{"compound": "InGaZnO4 in a low-density amorphous state at 5.53 g/cm³", "system": "In atom (neighbours O at 2.02, 2.05, 2.13, 2.14 and 2.62 Å; nearest metal Zn at 3.08 Å; 2.41 Å from the defect) at an O vacancy (charge +2; the missing O was bonded to 3 In and 1 Zn; nearest metals In at 2.2 Å, In at 2.4 Å, In at 2.8 Å, In at 3.3 Å and Zn at 3.5 Å)", "method": "r²SCAN", "remark": "such values missed their lab check, which had only other elements; a learned potential made the glass; includes a lasting rearrangement of the glass", "¹¹⁵In C_Q [MHz]": -344, "asymmetry η_Q of the quadrupole coupling tensor": 0.31}